MACE-MPA-0 (machine-learned potential) gives RuAg2Cu3 [P3m1, #156] an elastic constant C44 of 34.94 GPa, a Poisson's ratio (Hill average) of 0.342, a longitudinal speed of sound in a polycrystal of 4.368 km/s, a transverse speed of sound in a polycrystal of 2.138 km/s and an elastic Debye temperature of 293.6 K. PET-OMat-S (machine-learned potential) predicts that Y2MnZrS6 [R3, #146] has an elastic constant C44 of 25.53 GPa, a Poisson's ratio (Hill average) of 0.341, a longitudinal speed of sound in a polycrystal of 5.053 km/s, a transverse speed of sound in a polycrystal of 2.483 km/s and an elastic Debye temperature of 292.0 K. PET-OMat-S (machine-learned potential) gives YTi2Ir2 [I4/mmm] an elastic constant C44 of 31.81 GPa, a Poisson's ratio (Hill average) of 0.382, a longitudinal speed of sound in a polycrystal of 4.455 km/s, a transverse speed of sound in a polycrystal of 1.948 km/s and an elastic Debye temperature of 243.7 K. PET-OMat-S (machine-learned potential) predicts that Mn2FeZnC [P4/mmm, #123] has an elastic constant C44 of 59.10 GPa, a Poisson's ratio (Hill average) of 0.295, a longitudinal speed of sound in a polycrystal of 5.772 km/s, a transverse speed of sound in a polycrystal of 3.113 km/s and an elastic Debye temperature of 464.2 K. MACE-MPA-0 (machine-learned potential) gives ordered Cd0.2Zn0.8O [I4/mmm, #139] an elastic constant C44 of 63.93 GPa, a Poisson's ratio (Hill average) of 0.345, a longitudinal speed of sound in a polycrystal of 5.740 km/s, a transverse speed of sound in a polycrystal of 2.789 km/s and an elastic Debye temperature of 419.9 K. MACE-MPA-0 (machine-learned potential) predicts that Ca2YSe3 [P-3m1, #164] has an elastic constant C44 of 46.65 GPa, a Poisson's ratio (Hill average) of 0.234, a longitudinal speed of sound in a polycrystal of 4.865 km/s, a transverse speed of sound in a polycrystal of 2.867 km/s and an elastic Debye temperature of 321.6 K. EAM (force field) predicts that PdCu15 [P-6m2, #187] has an elastic constant C44 of 25.20 GPa, a Poisson's ratio (Hill average) of 0.369, a longitudinal speed of sound in a polycrystal of 4.571 km/s, a transverse speed of sound in a polycrystal of 2.083 km/s and an elastic Debye temperature of 303.8 K. PET-MAD-S 1.6 (machine-learned potential) gives ZnHg2STe2 [P3m1, #156] an elastic constant C44 of 14.79 GPa, a Poisson's ratio (Hill average) of 0.363, a longitudinal speed of sound in a polycrystal of 3.010 km/s, a transverse speed of sound in a polycrystal of 1.395 km/s and an elastic Debye temperature of 150.6 K. PET-OMat-S (machine-learned potential) gives UPtGe [P-62m, #189] an elastic constant C44 of 32.44 GPa, a Poisson's ratio (Hill average) of 0.405, a longitudinal speed of sound in a polycrystal of 3.258 km/s, a transverse speed of sound in a polycrystal of 1.304 km/s and an elastic Debye temperature of 162.3 K. PET-OMat-S (machine-learned potential) gives CoPd7 [I4/mmm, #139] an elastic constant C44 of 80.74 GPa, a Poisson's ratio (Hill average) of 0.348, a longitudinal speed of sound in a polycrystal of 4.498 km/s, a transverse speed of sound in a polycrystal of 2.174 km/s and an elastic Debye temperature of 295.9 K. HSE06 predicts that PdAgZnTl [F-43m, #216] has an elastic constant C44 of 20.12 GPa and a Poisson's ratio (Hill average) of 0.450. PBEsol gives MnFe3Co3Pt [P4mm] (remark: not the ground state) an elastic constant C44 of 94.91 GPa and a Poisson's ratio (Hill average) of 0.332. SevenNet-l3i5+D3(BJ) (machine-learned potential) gives Ba3Ga2O6 [I4/mmm, #139] an elastic constant C44 of 41.81 GPa, a Poisson's ratio (Hill average) of 0.301, a longitudinal speed of sound in a polycrystal of 5.069 km/s, a transverse speed of sound in a polycrystal of 2.705 km/s and an elastic Debye temperature of 358.8 K. SevenNet-l3i5 (machine-learned potential) predicts that NaNdO2 [R-3m, #166] has an elastic constant C44 of 25.03 GPa, a Poisson's ratio (Hill average) of 0.272, a longitudinal speed of sound in a polycrystal of 4.888 km/s, a transverse speed of sound in a polycrystal of 2.734 km/s and an elastic Debye temperature of 361.2 K. MACE-MPA-0 (machine-learned potential) gives Hg3Zn2S5 [I-4m2] an elastic constant C44 of 25.72 GPa, a Poisson's ratio (Hill average) of 0.344, a longitudinal speed of sound in a polycrystal of 3.624 km/s, a transverse speed of sound in a polycrystal of 1.767 km/s and an elastic Debye temperature of 204.6 K. SevenNet-l3i5 (machine-learned potential) gives Ca2Ir4InSi3 [P-4m2] an elastic constant C44 of 19.14 GPa, a Poisson's ratio (Hill average) of 0.406, a longitudinal speed of sound in a polycrystal of 4.333 km/s, a transverse speed of sound in a polycrystal of 1.721 km/s and an elastic Debye temperature of 220.8 K. PET-OMat-S (machine-learned potential) predicts that MnPt3 [P6_3/mmc, #194] has an elastic constant C44 of 53.62 GPa, a Poisson's ratio (Hill average) of 0.343, a longitudinal speed of sound in a polycrystal of 4.066 km/s, a transverse speed of sound in a polycrystal of 1.986 km/s and an elastic Debye temperature of 268.1 K. SevenNet-0 (machine-learned potential) gives Mn7Pt [P4/mmm, #123] (remark: not the ground state) an elastic constant C44 of 82.11 GPa, a Poisson's ratio (Hill average) of 0.375, a longitudinal speed of sound in a polycrystal of 4.722 km/s, a transverse speed of sound in a polycrystal of 2.112 km/s and an elastic Debye temperature of 315.6 K. MACE-MPA-0 (machine-learned potential) gives RuNi3Cu3 [I4mm, #107] an elastic constant C44 of 107.1 GPa, a Poisson's ratio (Hill average) of 0.332, a longitudinal speed of sound in a polycrystal of 5.373 km/s, a transverse speed of sound in a polycrystal of 2.693 km/s and an elastic Debye temperature of 394.2 K. PET-OMAD-S (machine-learned potential) gives Zr4Cu3 [I4/mmm, #139] an elastic constant C44 of 62.18 GPa, a Poisson's ratio (Hill average) of 0.336, a longitudinal speed of sound in a polycrystal of 4.701 km/s, a transverse speed of sound in a polycrystal of 2.337 km/s and an elastic Debye temperature of 299.8 K. PET-OMAD-S (machine-learned potential) predicts that CdCN2 [I-42d] has an elastic constant C44 of 12.47 GPa, a Poisson's ratio (Hill average) of 0.399, a longitudinal speed of sound in a polycrystal of 4.137 km/s, a transverse speed of sound in a polycrystal of 1.699 km/s and an elastic Debye temperature of 224.6 K. MACE-MPA-0 (machine-learned potential) gives FeSnNi6 [P4/mmm] an elastic constant C44 of 113.1 GPa, a Poisson's ratio (Hill average) of 0.298, a longitudinal speed of sound in a polycrystal of 5.775 km/s, a transverse speed of sound in a polycrystal of 3.096 km/s and an elastic Debye temperature of 449.6 K. Stillinger-Weber (force field) gives wurtzite HgS [P63mc] an elastic constant C44 of 21.88 GPa, a Poisson's ratio (Hill average) of 0.342, a longitudinal speed of sound in a polycrystal of 3.623 km/s, a transverse speed of sound in a polycrystal of 1.776 km/s and an elastic Debye temperature of 202.7 K. In the lab, HgS (cinnabar, P3121) shows a longitudinal speed of sound of 2.4 km/s and a transverse speed of sound of 1.27 km/s. In the lab, HgS (phase not stated) shows a Debye temperature of 152 K (calorimetric, extrapolated to 0 K). LDA predicts that RhSn2 [Fm-3m, #225] has an elastic constant C44 of 32.35 GPa, a Poisson's ratio (Hill average) of 0.372, a longitudinal speed of sound in a polycrystal of 4.280 km/s, a transverse speed of sound in a polycrystal of 1.933 km/s and an elastic Debye temperature of 237.0 K. SevenNet-l3i5 (machine-learned potential) predicts that LiLa2AgO2S2 [P-4m2] has an elastic constant C44 of 22.83 GPa, a Poisson's ratio (Hill average) of 0.319, a longitudinal speed of sound in a polycrystal of 4.486 km/s, a transverse speed of sound in a polycrystal of 2.314 km/s and an elastic Debye temperature of 292.0 K. PET-MAD-S 1.6 (machine-learned potential) predicts that Zr3TiC2Pb2 [P3m1, #156] has an elastic constant C44 of 72.23 GPa, a Poisson's ratio (Hill average) of 0.201, a longitudinal speed of sound in a polycrystal of 4.722 km/s, a transverse speed of sound in a polycrystal of 2.888 km/s and an elastic Debye temperature of 362.8 K. MACE-MPA-0 (machine-learned potential) gives Hf4ZrFe5 [P4/mmm] an elastic constant C44 of 67.80 GPa, a Poisson's ratio (Hill average) of 0.271, a longitudinal speed of sound in a polycrystal of 4.639 km/s, a transverse speed of sound in a polycrystal of 2.601 km/s and an elastic Debye temperature of 345.6 K. PET-MAD-S 1.6 (machine-learned potential) predicts that Ti2NbMo3 [R-3m, #166] has an elastic constant C44 of 66.51 GPa, a Poisson's ratio (Hill average) of 0.316, a longitudinal speed of sound in a polycrystal of 6.087 km/s, a transverse speed of sound in a polycrystal of 3.155 km/s and an elastic Debye temperature of 406.5 K. PET-MAD-S 1.6 (machine-learned potential) predicts that CsSrBiBr6 [P-31c, #163] has an elastic constant C44 of 5.38 GPa, a Poisson's ratio (Hill average) of 0.360, a longitudinal speed of sound in a polycrystal of 1.911 km/s, a transverse speed of sound in a polycrystal of 0.894 km/s and an elastic Debye temperature of 84.17 K. SevenNet-0 (machine-learned potential) predicts that Lu3BiO6 [R-3] has an elastic constant C44 of 51.63 GPa, a Poisson's ratio (Hill average) of 0.333, a longitudinal speed of sound in a polycrystal of 4.753 km/s, a transverse speed of sound in a polycrystal of 2.379 km/s and an elastic Debye temperature of 322.7 K. r2SCAN predicts that U2RuC2 [I4/mmm] (remark: doubtful) has an elastic constant C44 of 17.30 GPa, a Poisson's ratio (Hill average) of 0.392, a longitudinal speed of sound in a polycrystal of 4.199 km/s, a transverse speed of sound in a polycrystal of 1.771 km/s and an elastic Debye temperature of 242.2 K. MACE-MPA-0 (machine-learned potential) predicts that TiWCSi [R3m] has an elastic constant C44 of 62.19 GPa, a Poisson's ratio (Hill average) of 0.320, a longitudinal speed of sound in a polycrystal of 5.738 km/s, a transverse speed of sound in a polycrystal of 2.954 km/s and an elastic Debye temperature of 420.2 K.